When a Si vacancy (V_Si) near the interface of a coherent Si0.5Ge0.5 film on Si(001) (0.7 Å into Si0.5Ge0.5 from interface no. 1, site having 2 Ge and 2 Si atoms as bonding partners) is calculated with hybrid DFT (HSE06) (remark: one site in one model; this method missed its lab check), the position of the vertical -1 → -2 level above the top of the valence band of Si0.5Ge0.5 is 0.71 eV, the relaxation energy after the vertical transition from charge -1 to -2 is 0.16 eV, the position of the vertical -2 → -1 level above the top of the valence band of Si0.5Ge0.5 is 0.31 eV, the relaxation energy after the vertical transition from charge -2 to -1 is 0.24 eV and the mass-weighted distortion ΔQ (-1/-2) is 4.2 amu^½ Å.